β-Cu3Sb: calculated and measured properties

### Lattice constant a
| source | value | notes |
|---|---|---|
| experiment | 6.012 Å | Fe3Al type (D0_3), high-temperature phase |
| experiment | 6.01 Å | D0_3 (BiF3 type) |
| experiment | 6 Å | cubic, CaF2-related |
| r2SCAN | 6.173 Å | calculated |
| PBEsol | 6.128 Å | calculated |